Calculated properties

LuOsC (P4/mmm)
functional: r2SCAN+rVV10
E_form: -0.3 eV per atom

K₃InAl₄Te₈ (Cc)
functional: r2SCAN
V/N: 36 Å^3/atom

SbSCl (Pnma)
functional: HSE06+D3
magnetic moment: 0.0 μ_B/atom

LuYCd₂ (Fm-3m)
functional: r2SCAN
calculated band gap Eg: 0.0 eV

cubic Rb2GeF6 (Fm-3m)
functional: r2SCAN+rVV10
pressure coefficient of the mean refractive index: 14.32 10⁻³ per GPa
highest photoelastic stress coefficient: 2.27 per TPa
maximum acousto-optical figure of merit n⁶p²/(ρv³) for longitudinal sound waves: 4.83 10⁻¹⁵ s³/kg
maximum Brillouin figure of merit n⁷p²/(ρv): 60.0 10⁻⁹ m² s/kg

InSiHS (P-3m1)
functional: r2SCAN+rVV10
E_form: -0.3 eV per atom

Ca₃Ga₅ (Cmcm)
functional: r2SCAN, from the Fermi surface
mean plasma energy ħω_p: 2.90 eV

sulvanite Cu3NbSe4 (P-43m)
functional: HSE06
remark: without LO-TO splitting
highest Γ-point phonon frequency: 322 cm⁻¹